We ran r2SCAN+rVV10 on an S vacancy with added O near the interface of amorphous Al2O3 on monolayer MoS2 (1.5 Å into the monolayer MoS2 from interface 1) (remark: one site in one model; shallow levels aren't counted) and found that its q (stable for all EF in the 1L-MoS2 gap) is 0.00 e.